First-principles data

crystal & space group & system & theory & remark & result \\
\hline
Hf2TiTe6 & C2/m & - & LAK & - & calculated band gap 0.00 eV \\
Ta2CrIr & P4/mmm & at 16 GPa & MACE-MPA-0 (machine-learned potential) & - & volume 14.5 Å³/atom \\
Ta$_{2}$PtAl$_{3}$ & P6$_{3}$/mmc & - & PBEsol & without LO-TO splitting & highest zone-center phonon frequency 543 cm-1 \\
Ba3IrO6 & C2/m & - & MACE-MPA-0 (machine-learned potential) & not the ground state; without LO-TO splitting & highest zone-center phonon frequency 657 cm-1 \\
InScB$_{2}$N$_{4}$ & I$\bar{4}$2m & on the lattice of InGaB2N4 & PBEsol & - & static dielectric constant 15.6 \\
PbHgSeTe & P3m1 & on the lattice of CdHgSeTe & PBEsol & - & density of states within about 0.2 eV of the Fermi level 0.164 states/eV per atom \\
CaCu$_{3}$B$_{2}$ & P6/mmm & - & SCAN & - & calculated band gap 0.00 eV \\
CsLuS$_{2}$O$_{8}$ & P$\bar{3}$m1 & - & PBEsol & - & static dielectric constant 7.0 \\